Simulation summary

IrCo3Ag3Cu [P-4m2], neutral Co-site vacancy (next to 4 Ag, 4 Co and 4 Cu), 32-atom cell / PBEsol+DMFT / largest long-lived d-shell local moment in the paramagnetic state: 1.724 Bohr magnetons / largest instantaneous d-electron local moment: 1.910 Bohr magnetons
In4AlAs4Bi [Cm] / PET-MAD-S 1.6+D3(BJ) (machine-learned potential) / average volume per atom: 29 Å³ per atom